| Crystal | Case | Functional | Remark | Result |
|---|---|---|---|---|
| clean Si(100)-p(2×2) asymmetric-dimer surface after addition of 13.5 F/nm² | one impact of a neutral 50 eV Ar atom, tilted 55° from normal incidence, impact parameter 1.98 Å relative to F 1.0 Å above the top and 0.81 Å relative to F 0.9 Å above the top, 0 K, depth referenced to the highest host atom (negative above) | r2SCAN molecular dynamics | one trajectory, not a mean | increase in potential energy at t = 0.8 fs -0.01 eV; increase in potential energy at t = 5 fs 0.06 eV; increase in potential energy at t = 9.2 fs 0.38 eV; increase in potential energy at t = 13.4 fs 1.08 eV; increase in potential energy at t = 17.7 fs 1.29 eV; increase in potential energy at t = 21.9 fs 1.23 eV |
| fluorinated (-111) surface of monoclinic HfO2 with 18.3 fluorine atoms per square nanometer | recoil ejection of HfF from the surface, kick 25° from the outward normal at a random open azimuth to the group HfF as a whole, which has 3 Hf-O and 4 Hf-F bonds to the surface and whose Hf lies 1.78 Å below the highest atom, 1.31 nm² cell at 0 K, one trajectory after a recoil of 13.0 eV | r2SCAN molecular dynamics | may be off, as the trajectory didn't conserve energy well | increase in potential energy at t = 183.6 fs 6.66 eV; increase in potential energy at t = 226.28 fs 6.85 eV; increase in potential energy at t = 308.32 fs 6.76 eV; increase in potential energy at t = 386.67 fs 7.57 eV |
| pristine Ru(0001) after an uptake of 7.9 O atoms nm⁻² | recoil ejection of Ru from the surface, Ru kicked along the outward surface normal with 11.2 eV, bonded by 9 Ru-Ru and 2 Ru-O bonds, 1.16 Å beneath the topmost atom, 0.76 nm² supercell, T = 0 K, single trajectory | r2SCAN molecular dynamics | - | increase in potential energy at t = 118.82 fs 8.74 eV; increase in potential energy at t = 154.82 fs 9.73 eV; increase in potential energy at t = 208.81 fs 9.44 eV |
| initially bare Mo(110), then modified (added S: 7.2 per nm²) | recoil ejection of S from the surface, kick along the outward normal to the S atom, which has 4 S-Mo bonds to the surface and lies 0.01 Å below the highest atom, 0.84 nm² cell at 0 K, one trajectory after a recoil of 6.345 eV | r2SCAN molecular dynamics | - | increase in potential energy at t = 8.87 fs 1.33 eV; increase in potential energy at t = 19.83 fs 3.38 eV; increase in potential energy at t = 35.2 fs 4.84 eV; increase in potential energy at t = 53.36 fs 5.39 eV; increase in potential energy at t = 83.08 fs 5.84 eV |
| initially bare cubic TaN(100), then modified (added O: 7.8 per nm²) | recoil ejection of O from the surface, 0.77 nm² slab at 0 K, outermost O with 2 bonds to substrate Ta, launched at 11.1 eV along the outward normal, single run | r2SCAN molecular dynamics | - | increase in potential energy at t = 4.75 fs 1.35 eV; increase in potential energy at t = 10.06 fs 4.16 eV; increase in potential energy at t = 15.41 fs 6.34 eV; increase in potential energy at t = 23.36 fs 7.78 eV; increase in potential energy at t = 32.78 fs 8.41 eV; increase in potential energy at t = 43.34 fs 8.82 eV |
| uncovered amorphous InGaZnO4 surface | one impact of a neutral 25 eV Ar atom, incident along the surface normal, impact point 0.1 Å from the centre of the widest gap among the topmost atoms, path 1.13 Å from O at 1.8 Å below the top and 1.83 Å from Zn at 2.4 Å below the top, substrate at 0 K, depths relative to the highest host atom, positive downward | r2SCAN molecular dynamics | the total energy wasn't well conserved; one trajectory, not a mean; a learned potential made the glass | increase in potential energy at t = 393.3 fs 9.84 eV; increase in potential energy at t = 435.3 fs 9.57 eV |
| TiN(100) surface without adsorbates | one impact of a neutral 25 eV Ar atom, at normal incidence, aiming point 0.1 Å from the highest-lying atom (N), impact line 0.10 Å from top N and 0.10 Å from Ti 2.2 Å deeper than the top, slab temperature 0 K, depths taken below the host's highest atom, negative above it | r2SCAN molecular dynamics | one trajectory, not a mean | increase in potential energy at t = 1.2 fs -0.03 eV; increase in potential energy at t = 7.1 fs 0.09 eV; increase in potential energy at t = 13.1 fs 1.23 eV; increase in potential energy at t = 19.4 fs 6.29 eV; increase in potential energy at t = 23.9 fs 9.95 eV; increase in potential energy at t = 28.5 fs 14.09 eV |
| SiO2 α-quartz (0001) with 9.7 geminal Si–OH per nm², following replacement of 9.7 OH per nm² with Cl | one impact of a neutral 50 eV Ar atom, normal incidence at 0 K, aimed 0.1 Å off the highest Si, the path missing an Cl 1.5 Å above the top by 1.31 Å and a top-level Si by 0.10 Å, z measured downward from the host's highest atom, negative above it | r2SCAN molecular dynamics | one trajectory, not a mean | increase in potential energy at t = 28.1 fs 17.83 eV; increase in potential energy at t = 30.6 fs 18.36 eV; increase in potential energy at t = 51.4 fs 24.14 eV; increase in potential energy at t = 96.8 fs 27.93 eV; increase in potential energy at t = 119.3 fs 26.06 eV; increase in potential energy at t = 166.5 fs 23.53 eV |
| germanium (100)-(2×1) whose dimers each carry one OH and one hydrogen, with all OH on one side of the row | recoil ejection of GeH from the surface, COM kick to GeH along the outward normal, E_recoil = 8.223 eV, 3 Ge-Ge bonds to slab, group's Ge at depth 2.12 Å from topmost atom, A_cell = 1.28 nm², T = 0 K, one run | r2SCAN molecular dynamics | - | increase in potential energy at t = 124.71 fs 5.56 eV; increase in potential energy at t = 154.81 fs 6.12 eV; increase in potential energy at t = 187.88 fs 6.09 eV |
| rearranged form of amorphous Al2O3 with OH, then modified (OH replaced by F: 5.4 per nm²) | recoil ejection of AlF from the surface, kick along the outward normal to the group AlF as a whole with ligands that it shared with its neighbours, which has 3 Al-O and 1 F-Al bonds to the surface and whose Al lies 2.24 Å below the highest atom, 1.11 nm² cell at 0 K, one trajectory after a recoil of 21.57 eV | r2SCAN molecular dynamics | a learned potential made the glass | increase in potential energy at t = 5.72 fs 1.58 eV; increase in potential energy at t = 11.66 fs 3.40 eV; increase in potential energy at t = 16.81 fs 4.81 eV; increase in potential energy at t = 24.27 fs 6.81 eV; increase in potential energy at t = 30.82 fs 8.48 eV; increase in potential energy at t = 39.83 fs 10.56 eV |